Compound  Case  Functional  Remark  Result
bare TiN(100)  bis(ethylbenzene)molybdenum adsorbed on a full inhibitor layer of butanethiol (bound by BuSH → C4H9S* + ½ H2; 5.6 per nm²), less one molecule per cell,, 1.78 nm² cell  transition-state theory on optB88-vdW//r2SCAN+rVV10  not checked against measurements; a structure isn't fully relaxed; its electronic state is in doubt; the reference layer relaxed to a lower form; with estimated vibrations  Arrhenius activation energy for molecular desorption (250 °C) 0.84 eV; log10 k_des (k_des in s⁻¹) for desorption of the intact molecule at 150 °C 8.4; log10 k_des (k_des in s⁻¹) for desorption of the intact molecule at 250 °C 10.3; log10 k_des (k_des in s⁻¹) for desorption of the intact molecule at 350 °C 11.6
the aqueous oxidation of the Ge-Ge bond of GeH2(GeH3)-GeH3 (a cluster model of germanium) by peracetic acid with HF  3 further explicit waters, etchant at 1 mol/L, its parts already together, one-step oxidation  LC-ωPBE-D3(BJ)/SMD//B3LYP-D4  this method missed its lab check; the change with temperature is unreliable; B3LYP-D4 and ωB97M-V disagree, so the saddle may be misplaced; ωB97M-V's barriers for Ge and SiGe are far above those from measured etch rates  log10 of the Eyring rate constant per bond (s⁻¹) at 80 °C and 1 M preassociated etchant -14.9
hcp Ru(0001) / Os2Al3-type Os2Al3(110) junction  bottom-up sequence, lattice matching 15:3 (surface cells), largest strain 1.3%, in-plane rotation of close-packed rows 26° per successive crystal  r2SCAN + Landauer transport  this method missed its lab check on sharp joins of pure metals; an idealized interface  specific resistance (resistance × area) 1.95 fΩ m²; mean electron reflectivity seen from the lower Ru 81.3 %; mean interface reflection probability for electrons from the upper Os2Al3 42.4 %; area-normalized Landauer conductance 0.3174 ×10¹⁵ S/m²
low-density a-InGaZnO4 model with ρ = 4.75 g·cm⁻³  O atom (bonded to 1 In and 3 Zn; 3.38 Å from the defect) at an O vacancy (charge +2; the missing O was bonded to 1 In, 1 Ga and 1 Zn; nearest metals Ga at 2.1 Å, In at 2.5 Å, Zn at 2.5 Å, In at 3.3 Å and Ga at 3.4 Å)  LAK on r2SCAN geometries  such values missed their lab check; a learned potential made the glass  ¹⁷O C_Q -1.35 MHz
single gas-phase pair of neutral As and Au atoms  lowest-energy state found, classical scattering from the repulsive branch, as a function of c.m. collision energy  scalar-relativistic r2SCAN  not checked against measurements  transport cross section at 100 eV 4.78 Å²; transport cross section at 300 eV 3.17 Å²; transport cross section at 1000 eV 1.80 Å²; transport cross section at 3000 eV 0.994 Å²
clean (110) surface of NiAl  C atom (bonded to H and 2 C, and to Ni of the surface; one of 2 alike) of intact adsorbed thiophene, at a coverage of 1.08/nm²  RPBE ΔSCF on r2SCAN+rVV10 geometries  its lab check passed, but had no case like this  binding energy of the C 1s photoemission line (zero at the Fermi level, calibrated using one measured line) 284.41 eV
gas-phase reaction ScCl3(SMe2) → ScCl3 + Me2S  -  ωB97M(2)//PBE0-D3(BJ)  not checked against measurements  DH_298 (bond dissociation enthalpy) 133.2 kJ mol⁻¹
Sb atom inserted into amorphous Al2O3  q = +2, E_F = E_g/2 above the VBM, average of the lowest-energy sites of all cells  PBEsol on r2SCAN geometries  not checked against measurements; a learned potential made the glass  solution energy referenced to bulk Sb 2.98 eV; dissolution energy with respect to a free Sb atom -0.12 eV